Computed values

## a-GaZnO (Ga:Zn = 5:1), O atom (bonded to 2 Ga and 1 Zn; 3.98 Å from the defect) at interstitial H (charge -1; as a hydroxyl; nearest metals Ga at 2.3 Å, Ga at 2.4 Å, Ga at 2.6 Å, Zn at 2.7 Å and Ga at 3.1 Å)
LAK on r2SCAN geometries results
remark: such values missed their lab check; a learned potential made the glass; metals trap two of the electrons
C_Q (e²qQ/h) of ¹⁷O: 4.99 MHz

## rutile TiO2 [P4_2/mnm], Re-for-Ti substitution (ReTi), net magnetization 2 μB (q = +1), 3 μB (q = 0), metastable geometry for q = +1
DD-r2SCAN results
remark: the carrier changes its orbital on the way; depends on the cell's size; from an extrapolated curve; such barriers missed their lab check, and real ones can be far lower
height of the crossing point above the initial-state minimum in the configuration coordinate diagram, electron capture at q = +1: 0.06 eV